Compound & Case & Theory & Remark & Ionisation energy (mean of both faces) [eV] & Electron affinity (mean of both faces) [eV] & Theoretical band gap (counting any surface states) [eV] \\
\hline
T-phase (P42/nmc) HfO2 (100) film with 10 layers of metal ions and vacuum on both sides & Miller indices referred to a 3.6 × 3.6 × 5.2 Å cell, clean surface & r²SCAN+rVV10 & not checked against measurements; it may have no barrier to the lower form; only metastable; the k-mesh can miss a band edge & 6.20 & 2.33 & 3.9 \\